{"formula": "Cs5AuSn4", "sg": "I-4", "case": "no spin", "xc": "DFT (r2SCAN)", "density [g/cm³]": 4.49, "cohesive energy [eV/atom]": 2.36}
{"formula": "rhombohedral Ca₄CoO₅", "sg": "R3̄m", "xc": "r2SCAN+U+rVV10", "density [g/cm³]": 3.90, "energy above competing phases [meV/atom]": 33}
{"formula": "hexagonal SbSn₃Zr₅", "sg": "P6₃/mcm", "xc": "DFT (r2SCAN)", "density [g/cm³]": 7.69, "cohesive energy [eV/atom]": 5.22, "states at Fermi level [per eV per atom]": 0.398}
{"formula": "CsLiCl2", "sg": "C2/c", "xc": "DFT (PBE)", "density [g/cm³]": 2.78, "energy above competing phases [meV/atom]": 0, "cohesive energy [eV/atom]": 3.24}
{"formula": "MnP-type nickel monosilicide", "xc": "DFT (r2SCAN)", "density [g/cm³]": 6.06, "cohesive energy [eV/atom]": 5.14, "states at Fermi level [per eV per atom]": 0.249, "experimental value": "density 5.86 g/cm³ (B31 (MnP type))"}
{"formula": "FeO(OH)", "sg": "Imm2", "xc": "DFT (r2SCAN)", "density [g/cm³]": 3.26, "energy above competing phases [meV/atom]": 124, "cohesive energy [eV/atom]": 4.49, "experimental value": "FeO(OH) (phase not stated): density 4.26 g/cm³"}
{"formula": "MnTi2Te6", "sg": "P-3m1", "xc": "r2SCAN+rVV10", "density [g/cm³]": 6.21, "energy above competing phases [meV/atom]": 10, "cohesive energy [eV/atom]": 3.83, "states at Fermi level [per eV per atom]": 0.49}
{"formula": "CsCl-type LiPb", "xc": "DFT (r2SCAN)", "density [g/cm³]": 8.01, "energy above competing phases [meV/atom]": -42, "cohesive energy [eV/atom]": 2.52, "states at Fermi level [per eV per atom]": 0.32}
{"formula": "monoclinic F₂Nb₃O₄Rb", "sg": "C2", "xc": "DFT (r2SCAN)", "density [g/cm³]": 4.81, "energy above competing phases [meV/atom]": 99, "cohesive energy [eV/atom]": 5.98}
{"formula": "K2S2O7", "sg": "P1", "xc": "DFT (PBE)", "density [g/cm³]": 2.16, "cohesive energy [eV/atom]": 4.36, "experimental value": "K2S2O7 (monoclinic, C2/c): density 2.512 g/cm³"}
{"formula": "tetragonal Cu₂InTi₂", "sg": "I4/mmm", "case": "ISPIN = 1", "xc": "DFT (r2SCAN)", "density [g/cm³]": 7.23, "cohesive energy [eV/atom]": 4.03, "states at Fermi level [per eV per atom]": 0.844}
{"formula": "Ba2PdH4", "sg": "P21/m", "xc": "DFT (r2SCAN)", "density [g/cm³]": 5.12, "energy above competing phases [meV/atom]": 42, "cohesive energy [eV/atom]": 3.09}
{"formula": "Ca4Nb2O9", "sg": "P3", "xc": "DFT (r2SCAN)", "density [g/cm³]": 4.09, "energy above competing phases [meV/atom]": 53, "cohesive energy [eV/atom]": 6.31}
{"formula": "monoclinic zinc metaphosphate", "sg": "P2₁", "xc": "DFT (r2SCAN)", "density [g/cm³]": 2.60, "energy above competing phases [meV/atom]": 26, "cohesive energy [eV/atom]": 5.00, "experimental value": "ZnP2O6 (amorphous): density 2.88 g/cm³ (melt-quenched glass)"}
{"formula": "orthorhombic Ge₂O₇PdSr₂", "sg": "Cmcm", "xc": "DFT (r2SCAN)", "density [g/cm³]": 4.71, "energy above competing phases [meV/atom]": 56, "cohesive energy [eV/atom]": 5.09}
{"formula": "rhombohedral GeLi₆O", "sg": "R3̄m", "xc": "DFT (r2SCAN)", "density [g/cm³]": 1.94, "energy above competing phases [meV/atom]": 41, "cohesive energy [eV/atom]": 2.94}
{"formula": "tetragonal AsCrK", "sg": "P4/nmm", "xc": "r2SCAN+rVV10", "density [g/cm³]": 3.78, "energy above competing phases [meV/atom]": -11, "cohesive energy [eV/atom]": 2.99, "states at Fermi level [per eV per atom]": 0.45}
{"formula": "Bi4Te3Se3", "sg": "R3m", "xc": "r2SCAN+D4", "density [g/cm³]": 7.49, "energy above competing phases [meV/atom]": 1}
{"formula": "α-sodium manganese(III) oxide", "sg": "C2/m", "xc": "DFT (PBEsol)", "density [g/cm³]": 4.28, "experimental value": "NaMnO2 (β, Pmmn): density 4.2 g/cm³"}
{"formula": "orthorhombic bismuth tungsten oxide", "sg": "Aea2", "xc": "DFT (r2SCAN)", "density [g/cm³]": 9.23, "energy above competing phases [meV/atom]": -46, "cohesive energy [eV/atom]": 5.13, "experimental value": "Bi2WO6 (Pca21): density 9.5 g/cm³"}
{"formula": "monoclinic AsBiCs₂Sn", "sg": "C2/m", "xc": "DFT (r2SCAN)", "density [g/cm³]": 4.90, "energy above competing phases [meV/atom]": 4, "cohesive energy [eV/atom]": 2.47}
{"formula": "Lu4Ru4Ir3As6", "sg": "I4/mmm", "xc": "DFT (PBE)", "density [g/cm³]": 12.33, "energy above competing phases [meV/atom]": 21, "cohesive energy [eV/atom]": 5.67, "states at Fermi level [per eV per atom]": 0.58}
{"formula": "orthorhombic AuGe₄Rb₃", "sg": "Pmmn", "xc": "r2SCAN+rVV10", "density [g/cm³]": 4.78, "energy above competing phases [meV/atom]": -34, "cohesive energy [eV/atom]": 3.12}
{"formula": "SrZrO3", "sg": "Imma", "xc": "DFT (r2SCAN)", "density [g/cm³]": 5.41, "energy above competing phases [meV/atom]": -34, "cohesive energy [eV/atom]": 6.79, "experimental value": "SrZrO3 (Pnma): density 5.48 g/cm³"}